At the r2SCAN meta-GGA level, Ca4Ir2RhPtN4 [Fmmm, #69] shows a mean atomic volume of 16.7 A^3/atom.
According to SevenNet-l3i5 (machine-learned potential), RbKBa2Sb2 [P-6m2] has a lowest Γ-point phonon frequency excluding acoustic modes (imaginary reported as negative) of 27.85 cm^-1.